Calculated properties

* unsupported (11-20) nanosheet of 16 cation layers taken from the wurtzite polymorph of AlN (P6_3mc), clean surface: r2SCAN+rVV10 (remark: not checked against measurements) CN_eff (cation layer 7 from the surface, two-face average) 4.0, CN_eff (cation layer 8 from the surface, two-face average) 4.0
* amorphous mixed oxide of indium, gallium and zinc in the atomic proportions 10:1:1, O atom (bonded to 2 In and 1 Zn at 1.92 to 2.11 Å), undefected host, quenched structure no. 3: LAK on r2SCAN geometries (remark: such values missed their lab check; a learned potential made the glass) ¹⁷O C_Q 5.23 MHz
* Si(110) with one H on every top Si atom after H→Cl exchange of 4.8 per nm², removal of one surface atom as SiCl(g), in-plane supercell area: 1.25 nm2: RPBE//r2SCAN+rVV10 (remark: not checked against measurements; an upper bound) removal energy at the easiest site found, with any ligands taken from the surface 4.20 eV
* aminated monoclinic HfO2(001), with 3.8 bridging NH2 and 3.8 bridging OH per nm², after replacing 2.8 NH2 per nm² by Br, 1.05 nm² cell: r2SCAN+rVV10 (remark: the starting surface has a lower form) mean net atomic charge (Bader) of added Br with 1 Hf neighbors -0.68 e, mean Br-Hf bond length for added bromine bonded to 1 Hf 2.644 Å
* bilayer of a-ZrO2 on top of a-Al2O3, O atom (bonded to 1 Al at 1.88 Å and 2 Zr at 2.05 to 2.14 Å; 2.8 Å from the defect's centre; 1.7 Å into the amorphous ZrO2 from the interface) at an O vacancy (charge +2; 3.1 Å into the amorphous ZrO2 from the interface) in a stack: PBEsol ΔSCF on HSE06 geometries (remark: atoms' shifts narrowly missed their lab check; one small model of the interface; includes a wider rearrangement of the stack) O 1s chemical shift from the average binding energy in the bulk-like region of the amorphous ZrO2 in the absence of the defect 1.10 eV, O 1s initial-state shift with respect to the average binding energy in the interior of the amorphous ZrO2 without the defect 0.74 eV, ΔBE(O 1s), final-state component, w.r.t. avg. BE inside defect-free a-ZrO2 0.36 eV
* wurtzite GaN co-doped with Ca (12.5% of cation sites) and Zr (12.5% of cation sites), stress-free, Ga36Ca6Zr6N48 SQS supercell, one configuration: DFT-HSE06 (remark: the same calculation in r2SCAN+rVV10 missed its lab check) ε∞ (E ⊥ c) 5.42, electronic dielectric constant along [0001] 5.56
* Cu (Fm-3m), shear plane (110), shear direction [001], remaining stresses zero: DFT-PBEsol (remark: past the first instability in r2SCAN) true shear stress at a shear strain of 21% 15.6 GPa, true shear stress at a shear strain of 24.5% 16.7 GPa, true shear stress at a shear strain of 28% 16.9 GPa, true shear stress at a shear strain of 29.8% 16.6 GPa, true shear stress at a shear strain of 31.5% 16.1 GPa
* CaAuIn (Pnma), r2SCAN structure, axes b < a < c: DFT-PBEsol ρλ along the a axis at constant λ 26.8 ×10⁻¹⁶ Ω m², product of bulk resistivity and electron mean free path for current along b, with constant mean free path 16.9 ×10⁻¹⁶ Ω m², c-axis ρ₀λ figure of merit in the constant-mean-free-path approximation 18.9 ×10⁻¹⁶ Ω m², resistivity × mean free path (constant MFP, based on direction-averaged conductivity) 20.1 ×10⁻¹⁶ Ω m²
* ferroelectric o-phase (Pca21) Hf0.5Zr0.5O2 (001) layer between two grounded W (110) contacts, 8 cation planes thick, ordered alloy, bcc W strained to fit the film, abrupt single-domain model, polarization counted from cubic fluorite, with 1 O removed for each outermost cation at its top interface, polarized toward the top interface, at the interface that the polarization points away from: r2SCAN+rVV10 (remark: not checked against measurements) distance along the interface normal from the film's last cations to the 1st electrode layer 2.76 Å, electrode rumpling (first atomic layer) 0.23 Å, Bader charge summed over the near half of the electrode, per interface area 2.96 e/nm², average atoms-in-molecules (AIM) charge q(O) of the film's outermost oxygen -1.26 e, maximum O–cation rumpling at the film's termination (positive for O outward) 1.45 Å
* a-TiO2 with a surface OH coverage of 4.1 per nm², H2 adsorbed on a full inhibitor layer of (dimethylamino)trimethylsilane (bound by SiMe3(NMe2) + H* → SiC3H9* + C2H7N; 3.4 per nm²), 1.46 nm² slab cell, gas phase at 10 Pa: transition-state theory on HSE06-D3(BJ)//r2SCAN+rVV10 (remark: r2SCAN+rVV10 missed its lab check on layers' densities and losses; one patch of a glass that a learned potential made) log10(equilibrium coverage) of the molecularly adsorbed species at 250 °C, as a fraction of sites and with reactions neglected -8.0
* clean α-Al2O3(0001) surface, F atom (bonded to W, and to Al of the surface; F-W 2.09 Å, F-surface Al 1.80 Å) of intact adsorbed WF6, adsorbed at a surface density of 0.73 × 10¹⁴ per cm²: HSE06 ΔSCF on r2SCAN+rVV10 geometries (remark: its lab check passed, but had no case like this; partly dissociated, with a bond stretched by over 18%; at best metastable, as a reacted form is lower; a bond of the surface opens) F 1s core ionization energy (relative to the vacuum level of the surface with no adsorbate, calibrated using one experimental peak) 691.64 eV
* a-SiO2 with a surface OH coverage of 4.1 per nm², Si2Cl6 adsorbed, 1.45 nm² slab cell, gas phase at 10 Pa: transition-state theory on rev-vdW-DF2//r2SCAN+rVV10 (remark: not checked against measurements; one patch of a glass that a learned potential made; the slab has a lower form) log10(equilibrium coverage) of the molecularly adsorbed species at 250 °C, as a fraction of sites and with reactions neglected -7.2
* gas-phase dissociation Al(SiMe3)Cl2⁻ → Al(SiMe3)Cl + Cl⁻: ωB97M-V//ωB97X-D3(BJ) (remark: not checked against measurements) reaction energy for dissociation at 0 K 2.37 eV
* a free-standing (101) film of 5 cation layers cut from tetragonal (P42/nmc) Hf0.5Zr0.5O2, indexed on a 3.6 × 3.6 × 5.2 Å cell, Hf and Zr in alternate planes, with 1 H2O taken up on each face per 45 Å² cell: one-shot HSE06 on r2SCAN+rVV10 orbitals and geometries (remark: not checked against measurements; sensitive to the arrangement of H; the k-mesh can miss a band edge) IP (surface with the higher vacuum level) 7.71 eV, E_vac − E_VBM at the surface with the lower E_vac 7.67 eV, χ (face with higher E_vac) 1.81 eV, electron affinity of the surface with the lower vacuum level 1.77 eV, calculated E_gap (counting any surface states) 5.90 eV
* low-density a-InGaZnO4 model with ρ = 5.24 g·cm⁻³, In atom (bonded to 5 O; 2.67 Å from the defect) at interstitial H (charge -1; as a hydroxyl; nearest metals In at 2.5 Å, In at 2.7 Å, Zn at 2.8 Å, In at 2.8 Å and In at 3.1 Å): LAK on r2SCAN geometries (remark: such values missed their lab check, which had only other elements; a learned potential made the glass; metals trap two of the electrons, and in HSE06 such forms are almost never as stable as charge +1; includes a lasting rearrangement of the glass) C_Q (e²qQ/h) of ¹¹⁵In -304 MHz
* gas-phase reaction SnF4(AsH3) → SnF4 + AsH3: a collision-limit estimate on CCSD(T)//PBE0-D3(BJ) (remark: not checked against measurements) log10(k∞,max/s⁻¹) at 200 °C 12.7
* SiO2/Si(111), Si atom (bonded to 4 O at 1.58 to 1.65 Å; 3.1 Å from the defect's centre; 4.7 Å into the amorphous SiO2 from the interface) at interstitial H (charge +1; 5.1 Å into the amorphous SiO2 from the interface) in a stack: PBEsol ΔSCF on HSE06 geometries (remark: atoms' shifts narrowly missed their lab check; one small model of the interface; the frozen core made Si's shifts 12% too large in test molecules; includes this model's interface dipole) Si 2p core-level shift relative to the mean binding energy inside defect-free Si 4.26 eV, Si 2p initial-state shift with respect to the average binding energy in the interior of the silicon without the defect 1.98 eV, screening contribution to the Si 2p binding-energy shift with respect to the average inside the silicon without the defect 2.28 eV
* gas-phase dissociation WO2(OH)(OtBu) → WO(OH)(OtBu) + O: PBE0-D3(BJ)//ωB97X-D3(BJ) (remark: not checked against measurements) energy required to break the bond at T = 0 K 6.97 eV
* isolated neutral Al–Tc diatomic system, lowest state found, E(AB) − E(A) − E(B): scalar-relativistic Hartree-Fock (remark: not checked against measurements) interaction potential at an internuclear distance of 1.1 Å 67.54 eV, interaction potential at an internuclear distance of 1.2 Å 44.36 eV, interaction potential at an internuclear distance of 1.3 Å 29.36 eV, interaction potential at an internuclear distance of 1.4 Å 19.28 eV, interaction potential at an internuclear distance of 1.5 Å 12.79 eV, interaction potential at an internuclear distance of 1.6 Å 8.539 eV
* A15 Zr3Au (Pm-3n), r2SCAN structure: r2SCAN+SOC + Boltzmann transport with a constant relaxation time (remark: the same calculation in r2SCAN missed its lab check on Hall coefficients for a constant mean free path; the mean Hall coefficient's sign depends on the scattering that is assumed) ordinary Hall effect (OHE) coefficient at 295 K (weak field, negative for electrons) -1.11 ×10⁻¹⁰ m³/C
* β-Si3N4, phosphorus incorporated on the silicon sublattice paired with a nitrogen vacancy, charge -3, spin 1/2, on the N site with 3 Si at a mean 1.74 Å, about Cs symmetry, nucleus: P with 2 Si at 2.16 Å, part of the defect and with the most spin: DD-PBE0 on HSE06 geometries (remark: its atoms moved far from the named sites; the isotropic part lacks core polarization) isotropic component of the phosphorus-31 hyperfine tensor 1093 MHz, ³¹P anisotropic hyperfine coupling constant b (A∥ = a + 2b) 197 MHz
* gas-phase dissociative ionization e⁻ + Ni(EtCp)F → NiF⁺ + EtCp + 2 e⁻: ωB97M-V//ωB97X-D3(BJ) (remark: not checked against measurements) 0 K thermochemical threshold energy 12.73 eV
* Li2CdGe (Fm-3m), r2SCAN-relaxed structure: DFT-r2SCAN (remark: the lattice has imaginary phonons at 295 K in one or more functionals) resistivity–mean free path product, constant-λ approximation 11.9 ×10⁻¹⁶ Ω m²
* subsurface F_i below the stepped Mo(321) surface, most favorable subsurface site in the 2.15–4.3 Å depth range for the most weakly adsorbed atom at a coverage of 5.4 F atoms per nm² (3 per supercell), the rest left on the surface: rev-vdW-DF2 lowest of the three vibrational frequencies of F (host atoms fixed) 334 cm⁻¹, ν_mid(F) (middle of 3 modes, fixed host) 508 cm⁻¹, highest of the three vibrational frequencies of F (host atoms fixed) 538 cm⁻¹
* Y2Ni2Sn (Immm), r²SCAN geometry, a < b < c setting: DFT-PBEsol ρλ along the a axis at constant λ 13.5 ×10⁻¹⁶ Ω m², product of bulk resistivity and electron mean free path for current along b, with constant mean free path 19.1 ×10⁻¹⁶ Ω m², c-axis ρ₀λ figure of merit in the constant-mean-free-path approximation 14.0 ×10⁻¹⁶ Ω m², resistivity × mean free path (constant MFP, based on direction-averaged conductivity) 15.2 ×10⁻¹⁶ Ω m²
* Cu2O(100) with a bridging OH density of 5.6 nm⁻², as a model of the native oxide on Cu, reaction O-H* + Mo(NtBu)2(NMe2)2 → O-Mo(NtBu)2(NMe2)* + HNMe2 (Mo(NtBu)2(NMe2)2 = bis(tert-butylimido)bis(dimethylamido)molybdenum), 1.43 nm² slab cell, gas phase at 10 Pa: transition-state theory on rev-vdW-DF2//r2SCAN+rVV10 (remark: this method missed its lab check on sticking probabilities) Arrhenius activation energy at 250 °C, relative to the adsorbed state 0.33 eV, log10[k(250 °C)/s⁻¹] for the adsorbed precursor state reacting 7.7, log10 of the backward rate constant (s⁻¹) at 250 °C 5.1, log10 of the probability of reaction per gas-surface collision at 250 °C -4.2
* *CHCHCCHO → *CHCHCCO + *H over Ru(10-15): r2SCAN+rVV10//rev-vdW-DF2 (remark: the same calculation in rev-vdW-DF2 missed its lab check) energy barrier for the surface reaction from the adsorbed initial state 0.73 eV
* oxygen vacancy near the a-Al2O3/a-InGaZn4O7 interface, 1.4 Å deep in a-InGaZn4O7 from interface 2, bonded to 2 In and 2 Zn, for E_F at the valence band edge of a-InGaZn4O7 and O2 molecules as the reservoir: DFT-r2SCAN (remark: one site in one model; not checked against measurements) E_f (q = +1) 3.03 eV, E_f (q = 0) 4.09 eV
* H2 on Co/Si-terminated CoSi(100): rev-vdW-DF2 (remark: this method missed its lab check on binding energies) Gibbs adsorption energy within the harmonic approximation at 200 °C and 10 Pa 0.35 eV, Gibbs adsorption energy within the harmonic approximation at 300 °C and 10 Pa 0.55 eV, Gibbs adsorption energy within the harmonic approximation at 400 °C and 10 Pa 0.75 eV
* antipolar orthorhombic Pbca ZrO2 with a germanium cation fraction of 3.12%, stress-free, Zr31GeO64 SQS supercell, one configuration: HSE06 on r2SCAN+rVV10 geometries (remark: not checked against measurements) energy difference from the polar Pca2_1 phase, E − E(Pca2_1) 10.8 meV per formula unit
* gas-phase dissociative electron attachment e⁻ + V(NMe2)3 → V(NMe2)2 + NMe2⁻: r2SCAN-D4//ωB97X-D3(BJ) (remark: not checked against measurements) 0 K thermochemical threshold energy 2.62 eV
* isolated neutral Ar–Tc diatomic system, vs. E_cm, classical scattering on the repulsive part of V(r), lowest state found: scalar-relativistic r2SCAN (remark: not checked against measurements) MTCS at 100 eV 3.96 Å², MTCS at 300 eV 2.42 Å², MTCS at 1000 eV 1.26 Å², MTCS at 3000 eV 0.613 Å²